Computed values

At the r²SCAN+rVV10 level, perovskite-type SrTiO<sub>3</sub> ((111)-oriented film, in-plane lattice parameters fixed to those of SrNbO<sub>3</sub>, space group Cc (No. 9)) (remark: not checked against measurements) shows a strain energy relative to the stress-free cell of 114.5 meV per formula unit, a mean in-plane stress (positive if tensile) of 9.2 GPa and an imposed biaxial strain (positive if tensile) of 3.13 %.
At the r²SCAN+rVV10 level, rutile-type TiO<sub>2</sub> with 2 substitutional Y on the Ti sublattice and 1 vacancy on the O sublattice per 8-formula-unit cell (lowest arrangement found, (110) film clamped to the lattice of SnO2, space group Imm2) (remark: not checked against measurements; for one orientation of the dopants) shows a strain energy relative to the stress-free cell of 14.6 meV per formula unit, a mean in-plane stress (positive if tensile) of 4.6 GPa, a strain imposed on the film's plane through the basal lattice constant (positive if tensile) of 0.20 % and a strain imposed on the film's plane through lattice constant c (positive if tensile) of 2.05 %.